DFT results

formula  system  functional  remark  number of free carriers per dopant atom in the host bands
2H-WS2 (P63/mmc) with Os on 4.17% of the W sites (7.7×10²⁰ cm⁻³)  bulk layered crystal, periodic array of neutral dopants, at the undoped r2SCAN+rVV10 lattice, site symmetry mm2, no spin-orbit coupling  r2SCAN on r2SCAN+rVV10 geometries  not checked against measurements; one dopant per cell can't show mixed charge states  0.00